Calculated properties

[r2SCAN+rVV10] α-cristobalite SiO2(101) with 4.9 single silanols per nm², band of the Si-O stretch of OH bonded to Si (mixed with the motion of the slab's own bonds; 2 modes per cell) at the reacting site before the step O-HfCl3* + iPrOH → O-HfCl2(OiPr)* + HCl (earlier: HfCl4 binds at O-H and loses Cl as HCl), 1.6 nm² cell (remark: such values missed their lab check in r2SCAN+rVV10): harmonic freq. (intensity-weighted avg.) = 983 cm⁻¹, harmonic band position after H → D exchange = 958 cm⁻¹
[r2SCAN-D4//ωB97X-D3(BJ)] the gas-phase protolysis Al(CH3CH(CH3)O)(CH3)F + HF → Al(CH3CH(CH3)O)F2 + CH4 (remark: the same calculation in ωB97M-V missed its lab check on activation energies): enthalpy of the singlet transition state relative to the separated reactants at 298 K = -35.1 kJ/mol
[r2SCAN ΔSCF on HSE06 geometries] pseudomorphic Si0.5Ge0.5 on Si(001), Ge atom (bonded to 3 Si at 2.37 to 2.40 Å and 1 Ge at 2.44 Å; 3.9 Å from the defect's centre; 4.9 Å into the Si0.5Ge0.5 from the interface) at a Ge vacancy (charge 0; 2.1 Å into the Si0.5Ge0.5 from the interface) in a stack (remark: atoms' shifts narrowly missed their lab check; one small model of the interface): XPS binding-energy shift of Ge 2p from the same atom's defect-free value = -0.11 eV
[PBEsol ΔSCF on r2SCAN+rVV10 geometries] OH-terminated m-HfO2(-111) (terminal OH: 2.3 nm⁻², bridging OH: 2.3 nm⁻²), C atom (in C6H14O3V; bonded to 3 H and C; one of 4 alike) of the adsorbed product of the step O-H* + VO(OiPr)3 → O-VO(OiPr)2* + iPrOH, adsorbed at an areal density of 0.76/nm² (remark: not checked against measurements; the product may have lower forms): core-level C 1s binding-energy shift (relative to C bonded to 3 H and C in gaseous VO(OiPr)3) = -0.72 eV
[harmonic transition-state theory on r2SCAN+rVV10//rev-vdW-DF2] the reaction HCHO* → CH2* + O* on Ir(111) precovered with 2.9 PF3 per nm², 1.03 nm² cell (remark: the same calculation in rev-vdW-DF2 missed its lab check on clean surfaces' barriers; any barrier to entering the layer is left out): log10 of the probability of reaction per impinging gas molecule at 300 °C, provided the layer does not block it = -2.5
[r2SCAN+rVV10] one adsorbed N atom on an Hf(0001) substrate (remark: not checked against measurements; the slab's magnetism may be an artefact): energy of adsorption from the free atom (negative for stable adsorption) = -8.125 eV
[ωB97M-V//ωB97X-D3(BJ)] the gas-phase protolysis BCl2I + HI → BClI2 + HCl: Eckart-barrier tunneling enhancement factor at the highest saddle point at 100 °C = 1.9, Eckart-barrier tunneling enhancement factor at the highest saddle point at 200 °C = 1.5, Eckart-barrier tunneling enhancement factor at the highest saddle point at 300 °C = 1.3, Eckart-barrier tunneling enhancement factor at the highest saddle point at 400 °C = 1.2
[r2SCAN ΔSCF on HSE06 geometries] nitrided SiO2 on the polar faces of 4H-SiC, C atom (bonded to 1 O at 1.43 Å and 3 Si at 1.90 to 1.95 Å; 3.0 Å from the defect's centre; 0.8 Å into the 4H-SiC from the interface at the C face (000-1) of 4H-SiC) at interstitial H (charge +1; at the interface at the C face (000-1) of 4H-SiC) in a stack (remark: atoms' shifts narrowly missed their lab check; one small model of the interface): C 1s BE shift (reference: mean peak position inside defect-free 4H-SiC) = 2.82 eV
[optB88-vdW//rev-vdW-DF2] CO-covered Al/Cu-terminated θ-CuAl2(101) surface, periodic surface cell of 1.41 square nanometres (remark: not checked against measurements; the surface itself rearranges; at best metastable in rev-vdW-DF2; a forced packing, past saturation): average binding energy per adsorbate at 17.1 per nm², with negative meaning bound = -0.45 eV
[HSE06 on r2SCAN geometries] Ga-Zn-O in the amorphous phase (Ga:Zn at. ratio 1:1), O atom (bonded to 2 Ga and 1 Zn; 3.67 Å from the defect) at interstitial H (charge +1; as a hydroxyl; nearest metals Zn at 2.5 Å, Ga at 2.5 Å, Zn at 2.5 Å, Zn at 2.6 Å and Ga at 2.8 Å) (remark: such values missed their lab check; a learned potential made the glass; includes a lasting rearrangement of the glass): ¹⁷O quadrupole coupling constant (C_Q) = 5.93 MHz
[PBE0-D3(BJ)/SMD//B3LYP-D4] HF2⁻-induced rupture of the Ge–Ge bond in the model germanium cluster GeH(GeH3)(OH)-GeH3 in water with NH4⁺ present, 3 more waters included explicitly, 1 mol dm⁻³ etchant with its components already associated, proceeds directly with no adduct (remark: this method missed its lab check): complexation free energy at 25 °C (reactant complex minus separated reactants) = 16.6 kJ/mol, Gibbs energy of the transition state relative to the separated reactants (Ge-F forming, Ge-Ge breaking and H transfer, 25 °C) = 139.2 kJ/mol, Gibbs free energy change from the separated reactants to the product complex at 25 °C = 21.9 kJ/mol
[rev-vdW-DF2] CHCHCHCHCH on Rh(100) (remark: this method missed its lab check): E_f (vs. CH4(g), H2(g)) = 3.69 eV
[HISS] Ga vacancy with 3 added H near the amorphous Al2O3/amorphous InGaZnO4 interface, 2.2 Å from interface 1 on the amorphous InGaZnO4 side (remark: one site in one model; includes a wider rearrangement of the stack; the same calculation in HSE06 missed its lab check): (+3/+2) charge transition level above the VBM of amorphous InGaZnO4 = 1.63 eV
[rev-vdW-DF2] bare ZnO(10-10) in the wurtzite structure, ordered monolayer of the phosphonic acid C11H23O3P (R-PO(OH)2 → RPO3H* + H*, R = undec-10-enyl, H* on a surface anion), coverage 2.39 molecules nm⁻², 2 per surface cell (remark: protons moved, so the layer isn't quite the equation's product): N_gauche in the tails = 0 per cell, average number of bonds anchoring the adsorbate to the surface = 2 per molecule, avg. bond length, adsorbate O to substrate Zn = 1.94 Å
[DD-PBE0] one F atom replacing one O atom in amorphous In-Ga-Zn oxide (In:Ga:Zn atomic ratio 1:3:2), O site with d(O–Ga) = 1.84 Å, d(O–Zn) = 1.88 Å, d(O–In) = 2.22 Å in the defect-free cell (remark: a learned potential made the glass; not checked against measurements; one site in one model): Fermi level, counted upwards from the conduction band minimum, at which the ion takes two electrons and parts into a neutral O vacancy and a distant ion (charge +1) = -0.19 eV
[rev-vdW-DF2] SiH3CH3* dissociation to CH3* and SiH3* on the Si-terminated TaSi2(10-12) surface at a precoverage of 9.2 Cl nm⁻², periodic surface cell of 1.53 square nanometres (remark: not checked against measurements; the surface itself rearranges; the layer rearranges into a higher form than its reference, and a lower one may exist; the layer has a lower arrangement that the search missed; may include a further rebuilding of the surface; the layer is metastable): reaction energy for separately adsorbed reactants and products = 1.25 eV
[r2SCAN+rVV10 on rescaled PBEsol geometries] Mo (Im-3m), solute Pd on the (110) surface, surface: vicinal (5 4 -1) (no reconstruction), step-edge direction: [1-11], terrace width: 11.5 Å, coverage: 1 Pd per 8.1 Å of step (remark: this method missed its lab check): step-edge binding energy E_b (most favourable terrace site to most favourable step site, positive for attraction to the step) = 0.34 eV, change in step line energy upon Pd segregation from the terrace to the step edge = -42 meV/Å, log10 of the step-to-terrace site occupancy ratio (most stable site of each, dilute Boltzmann estimate at 25 °C) = 5.8, log10 of the step-to-terrace site occupancy ratio (most stable site of each, dilute Boltzmann estimate at 200 °C) = 3.7, log10 of the step-to-terrace site occupancy ratio (most stable site of each, dilute Boltzmann estimate at 400 °C) = 2.6
[HSE06 on r2SCAN geometries] In-Ga-O in the amorphous phase (In:Ga at. ratio 1:5), O atom (bonded to 3 Ga; 3.06 Å from the defect) (the lower in coupling of 2 such) at an O vacancy (charge 0; the missing O was bonded to 1 In and 2 Ga; nearest metals In at 1.8 Å, Ga at 1.8 Å, Ga at 3.0 Å, Ga at 3.1 Å and Ga at 3.5 Å) (remark: such values missed their lab check; a learned potential made the glass): ¹⁷O quadrupole coupling constant (C_Q) = 4.81 MHz
[HSE06 ΔSCF on r2SCAN geometries] wurtzite AlN (P63mc), Hf on Al's site next to Zn on Al's site, charge 0, atom: Hf with 4 N at 2.00 to 2.04 Å, part of the defect (remark: such values missed their lab check, which had only other elements; the frozen core may make Hf's shifts 10 to 20% too large): ΔE_B(Hf 4f) relative to Hf_Al (q = +1) = -0.68 eV
[HSE06 on r2SCAN geometries] amorphous InGaZnO4, In atom (bonded to 6 O; 3.74 Å from the defect) at an O vacancy holding one H (charge -1; as H on metal; the missing O was bonded to 3 In and 1 Zn; nearest metals In at 2.1 Å, In at 2.1 Å, In at 2.4 Å, Zn at 2.4 Å and Zn at 3.0 Å) (remark: such values missed their lab check, which had only other elements; a learned potential made the glass; it may ionize in a larger cell; metals trap two of the electrons, and in HSE06 such forms are almost never as stable as charge +1): C_Q (e²qQ/h) of ¹¹⁵In = -206 MHz
[optB86b-vdW on r2SCAN geometries] Nb (Im-3m), Li interstitial defect (Li(i)) (remark: not checked against measurements): E_sol(Li) vs. bulk Li = 3.53 eV
[LAK on r2SCAN geometries] amorphous In-Ga-Zn-O (In:Ga:Zn = 2:3:1), In atom (bonded to 6 O; 3.80 Å from the defect) at an O vacancy holding one H (charge +1; as H on metal; the missing O was bonded to 2 In and 2 Ga; nearest metals Ga at 1.9 Å, In at 2.3 Å, Ga at 2.5 Å, In at 2.8 Å and Ga at 3.6 Å) (remark: such values missed their lab check, which had only other elements; a learned potential made the glass): C_Q (e²qQ/h) of ¹¹⁵In = 202 MHz
[LC-ωPBE-D3(BJ)/SMD//B3LYP-D4] aqueous Si-Ge scission with OH⁻ as the etching species (Si(SiH3)2(OH)-GeH3 cluster for SiGe), with 3 extra explicit water molecules and 1 M etchant, via an associative route (remark: this method missed its lab check; ωB97M-V's barriers for Ge and SiGe are far above those from measured etch rates): largest free energy barrier at 25 °C measured from the reactants or any preceding minimum = 49.6 kJ/mol, log10 of the Eyring rate constant per bond (s⁻¹) at 25 °C and 1 M etchant = 4.1
[r²SCAN] zinc-blende ZnS (F-43m), interstitial H, charge -1, C2v symmetry, local vibrational mode: the 2nd highest of 3: harmonic wavenumber = 1082 cm⁻¹, harmonic mode frequency ω (64-site supercell, Brillouin zone sampled at one point) = 1083 cm⁻¹, harmonic frequency with the defect's H replaced by D = 772 cm⁻¹